| Compound | Case | Method | Remark | Result |
|---|---|---|---|---|
| bare C54-TiSi2(001) | O atom (bonded to C, and to Ti of the surface; one of 4 alike) of intact adsorbed dicobalt hexacarbonyl tert-butylacetylene, coverage 0.64 per nm² | PBEsol ΔSCF on r²SCAN+rVV10 geometries | not checked against measurements; the thin slab distorts; the surface is metastable, as it has a lower form; partly dissociated, with a bond stretched by over 18% | ΔEB(O 1s) + Φ(adsorbate-free surface), relative to gaseous Co2(CO)6(HC≡CtBu), O bonded to C -4.84 eV |
| α-cristobalite SiO2(101) with a single-silanol density of 4.9 nm⁻² | reaction O-WF5* + H2Se → O-WF4(SeH)* + HF (co-reactant's ligand exchange; following O-H* + WF6 → O-WF5* + HF; the grafted W is bonded to one O of the surface), 1.63 nm² surface cell | r²SCAN+rVV10 | charges from the smooth valence density | Bader charge on the reacting O atom in the transition state -1.45 e; Bader charge on the reacting W atom in the transition state 3.15 e; Bader charge on the reacting F atom in the transition state -0.74 e; Bader charge on the reacting Se atom in the transition state -0.22 e |